Computed values

formula; space group; method; ΔH_f [eV atom⁻¹]
PbBrCl; Pnma; HSEsol; -1.12